According to B2GP-PLYP-D3(BJ)//ωB97X-D3(BJ), e + Sb(OH)₂ → OH + Sb(OH)+ + 2e (dissociative ionization, gas phase) (remark: not checked against measurements) has a minimum energy thermochemically required for the reaction at 0 K of 11.30 eV. At the ωB97M-V//ωB97X-D3(BJ) level, the gas-phase ion-pair formation e⁻ + Ru(allyl)(CO)2 → Ru(allyl)(CO)⁻ + CO⁺ + e⁻ (remark: not checked against measurements; a ground state's spin is unsure) shows a minimum energy thermochemically required for the reaction at 0 K of 15.29 eV. At the r2SCAN-D4//ωB97X-D3(BJ) level, the gas-phase ion-pair formation e⁻ + HOCO → CO⁺ + OH⁻ + e⁻ (parent molecule: hydroxyformyl radical) (remark: not checked against measurements) shows a minimum energy thermochemically required for the reaction at 0 K of 13.64 eV. According to ωB97M-V//ωB97X-D3(BJ), dissociative electron attachment to gas-phase Bi(OH) giving OH⁻ and Bi (remark: not checked against measurements) has a minimum energy thermochemically required for the reaction at 0 K of 1.06 eV. At the PBE0-D3(BJ)//ωB97X-D3(BJ) level, the gas-phase dissociative ionization e⁻ + Mo(O)EtCl → Mo(O)Et⁺ (rearranged) + Cl + 2 e⁻ (remark: not checked against measurements; a ground state's spin is unsure) shows a minimum energy thermochemically required for the reaction at 0 K of 11.83 eV. At the CCSD(T)//ωB97X-D3(BJ) level, the gas-phase DEA pathway of CuCl(PH₃) with CuCl⁻ as the ionic fragment and PH₃ as the neutral fragment (remark: not checked against measurements) shows a minimum energy thermochemically required for the reaction at 0 K of 0.52 eV. At the r2SCAN-D4//ωB97X-D3(BJ) level, the gas-phase ion-pair formation e⁻ + TaF2(OH) → TaF(OH)⁺ + F⁻ + e⁻ (remark: not checked against measurements) shows a minimum energy thermochemically required for the reaction at 0 K of 10.54 eV. According to r2SCAN-D4//ωB97X-D3(BJ), the gas-phase dissociative electron attachment e⁻ + Ge(OEt)4 → Ge(OEt)3 + OEt⁻ (remark: not checked against measurements) has a minimum energy thermochemically required for the reaction at 0 K of 2.07 eV. At the PBE0-D3(BJ)//ωB97X-D3(BJ) level, the gas-phase dissociative electron attachment e⁻ + HfCp(NH2)2 → Hf(NH2)2 + Cp⁻ (remark: not checked against measurements; the spin-orbit correction may lower a closed shell slightly too much) shows a minimum energy thermochemically required for the reaction at 0 K of 2.63 eV. At the CCSD(T)//ωB97X-D3(BJ) level, the gas-phase dissociative ionization e⁻ + Hf(NEt2) → Hf⁺ + NEt2 + 2 e⁻ (remark: not checked against measurements; an atom's spin-orbit lowering may be too small) shows a minimum energy thermochemically required for the reaction at 0 K of 10.42 eV. According to PBE0-D3(BJ)//ωB97X-D3(BJ), the formation of the ReO₂⁺/Br⁻ ion pair in electron collisions with free ReO₂Br molecules (remark: not checked against measurements; a ground state's spin is unsure) has a minimum energy thermochemically required for the reaction at 0 K of 10.11 eV. According to CCSD(T)//ωB97X-D3(BJ), the gas-phase dissociative electron attachment e⁻ + SnOI → SnO + I⁻ (remark: not checked against measurements) has a minimum energy thermochemically required for the reaction at 0 K of -2.43 eV. According to B2GP-PLYP-D3(BJ)//ωB97X-D3(BJ), the gas-phase dissociative ionization e⁻ + MoO(NMe2) → Mo(NMe2) + O⁺ + 2 e⁻ (remark: not checked against measurements) has a minimum energy thermochemically required for the reaction at 0 K of 20.55 eV. According to r2SCAN-D4//ωB97X-D3(BJ), gas-phase negative ion formation via e⁻ + MoFCl₂ → MoFCl + Cl⁻ (remark: not checked against measurements) has a minimum energy thermochemically required for the reaction at 0 K of 0.56 eV. At the CCSD(T)//ωB97X-D3(BJ) level, the gas-phase DEA pathway of B(SH)₂ with B(SH)⁻ as the ionic fragment and SH as the neutral fragment (remark: not checked against measurements) shows a minimum energy thermochemically required for the reaction at 0 K of 2.89 eV. According to PBE0-D3(BJ)//ωB97X-D3(BJ), the gas-phase dissociative ionization e⁻ + GeF4(NMe3) → GeF3(NMe3) + F⁺ + 2 e⁻ (remark: not checked against measurements) has a minimum energy thermochemically required for the reaction at 0 K of 22.49 eV. At the PBE0-D3(BJ)//ωB97X-D3(BJ) level, the gas-phase DI channel e⁻ + SeF₂ → 2e⁻ + SeF⁺ + F (remark: not checked against measurements) shows a minimum energy thermochemically required for the reaction at 0 K of 13.24 eV. According to PBE0-D3(BJ)//ωB97X-D3(BJ), the H-loss channel forming SnF₂⁻ in DEA to gaseous SnHF₂ (remark: not checked against measurements) has a minimum energy thermochemically required for the reaction at 0 K of -0.30 eV. At the r2SCAN-D4//ωB97X-D3(BJ) level, the formation of the ReCl₂⁺/Cl⁻ ion pair in electron collisions with free ReCl₃ molecules (remark: not checked against measurements) shows a minimum energy thermochemically required for the reaction at 0 K of 8.60 eV. At the CCSD(T)//ωB97X-D3(BJ) level, gas-phase negative ion formation via e⁻ + NClBr₂ → NClBr + Br⁻ (remark: not checked against measurements) shows a minimum energy thermochemically required for the reaction at 0 K of -2.15 eV. At the PBE0-D3(BJ)//ωB97X-D3(BJ) level, the gas-phase dissociative electron attachment e⁻ + HfCp(NMe2)3 → Hf(NMe2)3⁻ + Cp (remark: not checked against measurements) shows a minimum energy thermochemically required for the reaction at 0 K of 4.12 eV. At the r2SCAN-D4//ωB97X-D3(BJ) level, the gas-phase dissociative ionization e⁻ + EtCOMe → CH3C(O)CH2⁺ (rearranged) + CH3 + 2 e⁻ (parent molecule: 2-butanone) shows a minimum energy thermochemically required for the reaction at 0 K of 10.16 eV. At the PBE0-D3(BJ)//ωB97X-D3(BJ) level, the gas-phase DI channel e⁻ + RuHF₂ → 2e⁻ + RuHF⁺ + F (remark: not checked against measurements) shows a minimum energy thermochemically required for the reaction at 0 K of 13.66 eV. According to CCSD(T)//ωB97X-D3(BJ), the gas-phase dissociative ionization e⁻ + GaH2(OMe) → GaH(OMe) + H⁺ + 2 e⁻ (remark: not checked against measurements) has a minimum energy thermochemically required for the reaction at 0 K of 17.00 eV. At the CCSD(T)//ωB97X-D3(BJ) level, the dissociative (e,2e) reaction of gas-phase SnS leading to S⁺ and atomic Sn (remark: not checked against measurements; an atom's spin-orbit lowering may be too small) shows a minimum energy thermochemically required for the reaction at 0 K of 15.06 eV. At the r2SCAN-D4//ωB97X-D3(BJ) level, the gas-phase dissociative ionization e⁻ + Sn(allyl)Me3 → SnMe3⁺ + allyl + 2 e⁻ (remark: not checked against measurements) shows a minimum energy thermochemically required for the reaction at 0 K of 8.41 eV. At the PBE0-D3(BJ)//ωB97X-D3(BJ) level, the GaF₂⁻ + NH₂⁺ ion-pair channel of gas-phase GaF₂(NH₂) under electron impact (remark: not checked against measurements) shows a minimum energy thermochemically required for the reaction at 0 K of 11.88 eV. According to ωB97M-V//ωB97X-D3(BJ), the gas-phase reaction e + Pd(PF₃) → PF₃⁺ + Pd + 2e (remark: not checked against measurements) has a minimum energy thermochemically required for the reaction at 0 K of 13.10 eV. At the PBE0-D3(BJ)//ωB97X-D3(BJ) level, the gas-phase reaction e + Si(OH)₂ → OH⁺ + Si(OH) + 2e (remark: not checked against measurements) shows a minimum energy thermochemically required for the reaction at 0 K of 18.13 eV. At the B2GP-PLYP-D3(BJ)//ωB97X-D3(BJ) level, the gas-phase dissociative electron attachment e⁻ + Ta(SiH3)Cl4 → TaCl4 + SiH3⁻ (remark: not checked against measurements) shows a minimum energy thermochemically required for the reaction at 0 K of 0.80 eV. At the ωB97M-V//ωB97X-D3(BJ) level, the gas-phase dissociative electron attachment e⁻ + SiCl2Br → SiCl2 + Br⁻ (remark: not checked against measurements) shows a minimum energy thermochemically required for the reaction at 0 K of -1.29 eV. At the r2SCAN-D4//ωB97X-D3(BJ) level, the gas-phase ion-pair formation e⁻ + SiMe(NEt2) → SiMe⁻ + NEt2⁺ (rearranged) + e⁻ (remark: not checked against measurements) shows a minimum energy thermochemically required for the reaction at 0 K of 7.98 eV.